compound  symmetry  case  theory  remark  relative volume change [%]
rhombohedral Mg<sub>3</sub>Zn<sub>2</sub>O<sub>5</sub>  R-3m  at 4 GPa  r2SCAN  -  -2.114
tetragonal B<sub>2</sub>NAs  P-4m2  at 2.5 GPa  r2SCAN  -  -1.181
Ti2GaN  R-3m  at 10 GPa  r2SCAN  -  -5.168
Ti2PtPdGa2  P-6m2  at 16 GPa  PBEsol  -  -7.852
CoPt8  I4/mmm  at 5 GPa  r2SCAN  -  -1.830
Ga3PSb2  P3m1  at 2 GPa  r2SCAN  -  -3.037
tetragonal Be<sub>2</sub>CuAlTe<sub>4</sub>  I-42m  at 4.5 GPa  r2SCAN  -  -6.508
rhombohedral aluminum monotelluride (AlTe)  R3m  at 2 GPa  r2SCAN+D3(BJ)  -  -6.579
rhombohedral In<sub>2</sub>Al<sub>5</sub>Sb<sub>4</sub>As<sub>3</sub>  R3m  at 2 GPa  HSE06  -  -3.134
Zr2VFe3  R-3m  at 12 GPa  r2SCAN  doubtful  -8.066
tetragonal Al<sub>2</sub>BAs<sub>3</sub>  I-4m2  at 8 GPa  r2SCAN  -  -7.404
CuIn2PSe2  I-4m2  at 2 GPa  r2SCAN  -  -2.893
MgCdSSe  P3m1  at 1.5 GPa  PBEsol  -  -2.553
tetragonal BaCa<sub>3</sub>Se<sub>4</sub>  P4/mmm  at 2 GPa  r2SCAN  -  -3.844
rhombohedral carbon dioxide (CO<sub>2</sub>)  R-3m  at 3 GPa  HSE06+D3  doubtful: two programs disagree under rVV10  -20.00
tetragonal Zr<sub>6</sub>WPt  I4/mmm  at 4.5 GPa  r2SCAN  -  -3.544
rhombohedral SnGe<sub>2</sub>Sb<sub>2</sub>Te<sub>6</sub>  R3m  at 2 GPa  r2SCAN+rVV10  -  -5.169
tetragonal lanthanum vanadate  -  at 3 GPa  r2SCAN  -  -2.461
trigonal ScAgSe<sub>2</sub>  P-3m1  at 1 GPa  PBEsol  -  -1.278
InGaAl2N4  R-3m  pressure: 20 GPa  r2SCAN  -  -6.861
Ni2AuSn2  P3m1  at 9 GPa  r2SCAN  -  -5.761
trigonal Pt<sub>5</sub>S<sub>3</sub>Se<sub>5</sub>Te<sub>2</sub>  P3m1  at 8 GPa  r2SCAN+D3(BJ)  -  -12.81
tetragonal LaCo<sub>2</sub>B<sub>2</sub>  I4/mmm  at 6 GPa  r2SCAN  -  -3.872
hexagonal xenon (Xe)  P6<sub>3</sub>/mmc  at 1.5 GPa  HSE06+D3  -  -28.77